Cl-covered Si(001)-2×1, reaction GeH4(g) + Cl* → GeH3* + HCl(g) (exchange with a surface group; the two bonds swap partners) at a surface Si atom, 2.36 nm² cell by HSE06-D3(BJ)//r²SCAN+rVV10 (remark: not checked against measurements) => adsorption energy before reaction (negative if bound) -0.18 eV, energy of reaction between isolated reactants and isolated products 0.33 eV, product-complex energy relative to the separated reactants (products adsorbed, not yet desorbed) 0.46 eV